Simulation summary

CsCl-type CoSi (Pm-3m, cubic) was studied in LDA (remark: doubtful: it includes the strain energy of another functional's geometry), where its energy relative to the P213 phase equals 215.4 meV/atom.